Calculated properties

## Si(100)-2×1:H, with a single H on every dimer atom, reaction Si-H* + Ru(dmbd)(CO)3 → Si-Ru(CO)3(dmbd·H)* (Ru(dmbd)(CO)3 = tricarbonyl(2,3-dimethylbutadiene)ruthenium), 1.18 nm² periodic slab model
HSE06-D3(BJ)//r²SCAN+rVV10 results
remark: r2SCAN+rVV10 missed its lab check on barriers; the saddle may be that of another motion
transition-state energy relative to the adsorbed state: 1.44 eV
energy of the transition state with respect to the separated reactants: 0.77 eV

## hydroxylated α-quartz SiO2(0001) (9.7 geminal silanols/nm²), etch step (*O)2Si(OH)2 + H2O(g) + H2O(g) → (*O)Si(OH)3 + *OH + H2O(g) (H2O breaking the Si-O back bond, with a second H2O as the proton's relay), lateral cell size: 1.44 nm²
RPBE//r²SCAN+rVV10 results
remark: r2SCAN+rVV10 missed its lab check on barriers
ΔE‡ relative to the adsorbed reactants: 2.42 eV
energy of the transition state with respect to the infinitely separated reactants: 2.01 eV
reverse barrier height measured from the adsorbed product state: 0.79 eV

## Cu(111) (clean surface), reaction iPrOH → OiPr* + H* (by O-H scission; iPrOH = isopropanol), 0.88 nm² periodic slab model
rev-vdW-DF2//r²SCAN+rVV10 results
remark: r2SCAN+rVV10 missed its lab check on barriers
transition-state energy relative to the adsorbed state: 1.11 eV
energy of the transition state with respect to the separated reactants: 0.59 eV

## Si3N4 (amorphous, surface F: 4.3 nm⁻², surface NH: 4.3 nm⁻²), etch step (*N)3SiF + CHF3(g) → (*N)2SiF2 + *N(CHF2) (CHF3 breaking the Si-N back bond), at the Si atom initially bonded to one F (1.58 Å) and three N (1.73, 1.77, 1.80 Å), 1.73 Å bond cleaved, 1.16 nm² surface cell
RPBE//r²SCAN+rVV10 results
remark: r2SCAN+rVV10 missed its lab check on barriers; a lower path may exist; its edge-sharing tetrahedra may be unusually reactive; one patch of a glass that a learned potential made; one site of one small amorphous model; the surface is metastable, as it has a lower form
ΔE‡ relative to the adsorbed reactants: 3.35 eV
energy of the transition state with respect to the infinitely separated reactants: 3.44 eV
backward activation energy Ea,b: 1.76 eV
overall activation energy (maximum energy increase from any state to any subsequent state): 3.44 eV

## Si0.5Ge0.5(100)-(2×1), with one H on each dimer atom, etch step (*Ge)(*Si)SiF2 + HF(g) → (*Ge)SiF3 + *SiH (HF breaking the Si-Si back bond; once the site has reacted with 1 HF), at the Si that starts bonded to F at 1.60, F at 1.61, Si at 2.35 and Ge at 2.39 Å, whose 2.35 Å bond breaks, 1.22 nm² cell
HSE06-D3(BJ)//r²SCAN+rVV10 with a ωB97M-V cluster correction results
remark: r2SCAN+rVV10 missed its lab check on barriers; one random arrangement of the alloy
ΔE‡ relative to the adsorbed reactants: 1.75 eV
energy of the transition state with respect to the infinitely separated reactants: 1.50 eV
backward activation energy Ea,b: 2.83 eV

## bare Ru(0001), reaction Ta(NMe2)5 → C10H29N5Ta* + H* (by C-H scission; Ta(NMe2)5 = pentakis(dimethylamido)tantalum), 1.01 nm² cell
optB88-vdW//r²SCAN+rVV10 results
remark: r2SCAN+rVV10 missed its lab check on barriers
transition-state energy relative to the adsorbed state: 0.29 eV
energy of the transition state with respect to the separated reactants: -1.31 eV

## Mo(110) (clean surface), reaction Ta(NMe2)5 → TaC8H23N4* + C2H6N* + H* (in which further bonds part too; Ta(NMe2)5 = pentakis(dimethylamido)tantalum), 1.12 nm² periodic slab model
r²SCAN+rVV10 results
remark: this method missed its lab check on barriers; a lower path may exist; other bonds change too; the adsorbed molecule has a nearly broken bond
transition-state energy relative to the adsorbed state: 0.30 eV

## 4H-SiC(0001), with one H on each top Si atom, reaction Si-H* + HfCl4 → Si-HfCl3* + HCl (ligand exchange on a hydrogen-ended surface), 0.98 nm² simulation cell
r²SCAN+rVV10 results
remark: not checked against measurements; on the hexagonally stacked one of this polytype's two terraces
forward reaction barrier from the adsorbed state: 2.82 eV
ETS − E(separated reactants): 2.51 eV
activation energy of the reverse reaction starting from the adsorbed products: 0.48 eV
overall energy barrier including desorption (largest rise from any state to a later one): 2.82 eV

## otherwise hydrogen-terminated Ge(001) 2x1 surface, reaction B(CH3)3(g) → B(CH3)2* + CH3* (dissociative adsorption) at the two atoms of one dimer (bare Ge and bare Ge), 2.56 nm² simulation cell
HSE06-D3(BJ)//r²SCAN+rVV10 results
remark: r2SCAN+rVV10 missed its lab check on barriers
forward reaction barrier from the adsorbed state: 0.43 eV
ETS − E(separated reactants): -0.08 eV
ΔE‡_rev: 1.39 eV
overall activation energy, largest rise from any state to a later one: 0.43 eV

## H12Si108 model of a-Si:H with 10% H, reaction Si-H + HF → Si-F + H2 of one molecule with one Si-H bond, at one 1.49 Å bond picked for a low transition state, with the attacked Si bonded to H at 1.49, H at 1.49, Si at 2.30 and Si at 2.30 Å, and the leaving H to Si at 1.49 Å, the 1st of 2 such
r²SCAN on r²SCAN+rVV10 geometries results
remark: barely checked against measurements; a learned potential made the glass; other bonds change too; probably about 0.2 eV too low, to judge by coupled cluster on molecules; the highest of 2 saddles
barrier to reaction from the molecule's energetically most favourable state beside the bond: 1.32 eV

## amorphous MgAl2O4 network, reaction Al-O + H2O → Al-OH + H-O of one molecule with one Al-O bond, bond selected as typical, Al–O distance 1.78 Å, first shell of 4 O for the attacked Al and 3 Al for the leaving O, Al–O–Al angles involving the bond 112°, 117°
rev-vdW-DF2 on r²SCAN+rVV10 geometries results
remark: barely checked against measurements; a learned potential made the glass; other bonds change too; probably about 0.2 eV too low, to judge by coupled cluster on molecules; the search is unsure in glasses with a metal; includes the molecule's move from another atom, where it may react more easily; the attacked bond doesn't fully break; a higher saddle may lie on the way
barrier to reaction from the molecule's energetically most favourable state beside the bond: 1.21 eV

## OH-terminated amorphous Al2O3 (7.2 OH nm⁻²), reaction OH* + OctSH → C8H17S* + H2O (OctSH = 1-octanethiol), 2.22 nm² periodic slab model
ωB97M-V//r²SCAN+rVV10 results
remark: r2SCAN+rVV10 missed its lab check on barriers; a lower path may exist; one patch of a glass that a learned potential made; the slab has a lower form
transition-state energy relative to the adsorbed state: 1.26 eV
energy of the transition state with respect to the separated reactants: -0.12 eV

## clean (100)-oriented TiN surface, reaction WCl5 → WCl4* + Cl* at a full inhibitor layer of acetic acid (bound by AcOH → C2H3O2* + ½ H2; 5.6 per nm²), 1.78 nm² periodic slab model
optB88-vdW//r²SCAN+rVV10 results
remark: not checked against measurements; a higher saddle may lie on the way; the adsorbed precursor is ionized, so this holds only at about one per cell
transition-state energy relative to the adsorbed state: 2.91 eV

## amorphous InGaZnO4 with 6.9 OH per nm², reaction O-SiH2(NHtBu)* + H2O → O-SiH2(OH)* + tBuNH2 (co-reactant's ligand exchange; following O-H* + SiH2(NHtBu)2 → O-SiH2(NHtBu)* + tBuNH2; the grafted Si is bonded to one O of the surface), 1.16 nm² cell
rev-vdW-DF2//r²SCAN+rVV10 results
remark: r2SCAN+rVV10 missed its lab check on barriers; one patch of a glass that a learned potential made
forward reaction barrier from the adsorbed state: 0.41 eV
ETS − E(separated reactants): -0.19 eV
activation energy of the reverse reaction starting from the adsorbed products: 0.62 eV
overall energy barrier including desorption (largest rise from any state to a later one): 0.48 eV

## In0.5Ga0.5P(001) 2×2 surface under H coverage, reaction InCH3(g) + H* → InH(CH3)* (insertion in a surface bond) at a surface P atom, one H atom per surface dimer, 1.28 nm² supercell
HSE06-D3(BJ)//r²SCAN+rVV10 results
remark: not checked against measurements; one random arrangement of the alloy
forward reaction barrier from the adsorbed state: 0.89 eV
ETS − E(separated reactants): -0.12 eV
ΔE‡_rev: 1.24 eV

## W(110) with 8.0 F/nm² on the terrace, etch step *WF5 + *F → WF6(g) (the W is an adatom, and takes F from the terrace), in-plane supercell area: 1.13 nm2
RPBE//r²SCAN+rVV10 results
remark: not checked against measurements; a higher saddle may lie on the way
ΔE‡: 1.67 eV
Ea,rev (from the adsorbed products): 0.16 eV
overall barrier including desorption (largest rise from any state to a later one): 1.67 eV

## Cu2O(100) with 5.6 bridging OH per nm² (a model of copper's native oxide), reaction Ru(C6H6)(chd) → C12H13Ru* + H* (by C-H scission, and then H2O leaves to the gas, taking the surface's OH with it; Ru(C6H6)(chd) = (benzene)(1,3-cyclohexadiene)ruthenium), 1.43 nm² cell
r²SCAN+rVV10 results
remark: this method missed its lab check on barriers; a lower path may exist
transition-state energy relative to the adsorbed state: 1.58 eV
energy of the transition state with respect to the separated reactants: 0.59 eV

## OH-terminated amorphous TiO2 (4.1 OH nm⁻²), reaction MoO2(acac)2 → MoO2(acac)* + acac* (MoO2(acac)2 = bis(acetylacetonato)dioxomolybdenum), 1.46 nm² periodic slab model
optB88-vdW//r²SCAN+rVV10 results
remark: r2SCAN+rVV10 missed its lab check on barriers; a higher saddle may lie on the way; a lower, reacted state exists; an unconfirmed saddle; one patch of a glass that a learned potential made
transition-state energy relative to the adsorbed state: 0.71 eV

## OH-terminated amorphous HfO2 (6.7 OH nm⁻²), reaction SiMe(NMe2)3 → SiMe(NMe2)2* + NMe2* (SiMe(NMe2)3 = tris(dimethylamino)(methyl)silane), 1.19 nm² periodic slab model
optB88-vdW//r²SCAN+rVV10 results
remark: r2SCAN+rVV10 missed its lab check on barriers; one patch of a glass that a learned potential made
transition-state energy relative to the adsorbed state: 1.56 eV
energy of the transition state with respect to the separated reactants: 0.21 eV

## hydroxylated (-111) surface of monoclinic ZrO2, with 4.5 bridging OH groups per nm², reaction O-H* + Mo(NtBu)2(NMe2)2 → O-Mo(NtBu)(NHtBu)(NMe2)2* (Mo(NtBu)2(NMe2)2 = bis(tert-butylimido)bis(dimethylamido)molybdenum), 1.33 nm² periodic slab model
HSE06-D3(BJ)//r²SCAN+rVV10 results
remark: r2SCAN+rVV10 missed its lab check on barriers; includes a rearrangement of the surface
transition-state energy relative to the adsorbed state: 0.40 eV

## disordered RuO2 adlayer on Ru(0001) with surface OH coverage of 3.8 per nm² (model of native RuOx on Ru), reaction Hacac → acac* + H* (by O-H scission; Hacac = acetylacetone (enol)), 1.57 nm² periodic slab model
RPBE//r²SCAN+rVV10 results
remark: r2SCAN+rVV10 missed its lab check on barriers; a lower path may exist; its electronic state is in doubt; one patch of a glass that a learned potential made
transition-state energy relative to the adsorbed state: 0.68 eV
energy of the transition state with respect to the separated reactants: 1.34 eV

## amorphous MoO3 with 4.1 OH/nm² (model of the native oxide on Mo), reaction O-H* + Ru(C6H6)(chd) → O-Ru(chd)(C6H6·H)* (Ru(C6H6)(chd) = (benzene)(1,3-cyclohexadiene)ruthenium), 1.46 nm² periodic slab model
HSE06-D3(BJ)//r²SCAN+rVV10 results
remark: r2SCAN+rVV10 missed its lab check on barriers; a lower path may exist; from a constrained structure, not a true saddle; its electronic state is in doubt; one patch of a glass that a learned potential made
transition-state energy relative to the adsorbed state: 2.49 eV
energy of the transition state with respect to the separated reactants: 0.85 eV

## amorphous SiBCN with 8% H (modelled as Si28B24N54C8H10), reaction Si-N + H2O → Si-OH + H-N of one molecule with one Si-N bond, at the bond with the lowest transition state found
r²SCAN+rVV10 results
remark: barely checked against measurements; the glass is a bond-switching model; this glass's gap and easiest reactions may be those of defects; probably about 0.2 eV too low, to judge by coupled cluster on molecules; the molecule may have easier ways to react
barrier to reaction from the molecule's energetically most favourable state beside the bond: 0.23 eV

## amorphous HfSiO4 network, reaction Hf-O + H2O → Hf-OH + H-O of one molecule with one Hf-O bond, r(Hf–O) = 2.01 Å, θ(Hf–O–Si) = 103°, one bond selected for low ETS, attacked Hf CN = 6 (O), leaving O CN = 1 (Si) + 1 (Hf)
PBE0-D3(BJ) on r²SCAN+rVV10 geometries results
remark: barely checked against measurements; a learned potential made the glass; other bonds change too; probably about 0.2 eV too low, to judge by coupled cluster on molecules; the search is unsure in glasses with a metal; next to no barrier is left with zero-point energy; the attacked bond doesn't fully break
barrier to reaction from the molecule's energetically most favourable state beside the bond: 0.05 eV

## AlN(0001) with 75% of the surface Al atoms bearing NH2 and 25% bearing NH3, reaction N-H* + HfCl4 → N-HfCl3* + HCl, 1.00 nm² periodic slab model
r²SCAN+rVV10 results
remark: this method missed its lab check on barriers; the polar slab has an unscreened field
transition-state energy relative to the adsorbed state: 1.03 eV
energy of the transition state with respect to the separated reactants: -0.66 eV